DFT results

| compound | space group | system | method | remark | result |
|---|---|---|---|---|---|
| Bi₂Sb₄O₈S | P1̄ | - | DFT (PBEsol) | - | formation energy per atom -1.17 eV atom⁻¹ |
| PbNbP2O8 | C2/m | on the lattice of BaNbP2O8 | SevenNet-0 (machine-learned potential) | without LO-TO splitting | highest Γ-point phonon frequency 1054 cm-1 |